α-alumina, Mg_Al-Ge_Al associate, charge +1, spin 1/2, about C1 symmetry, nucleus: O with 4 Al at 1.87 to 2.03 Å, 2.56 Å from the atom with the most spin / PBEsol on HSE06 geometries (remark: HSE06, which gave the structure, may spread the hole too far; the sign means little, as η is near 1) / quadrupolar coupling constant χ of oxygen-17 -0.97 MHz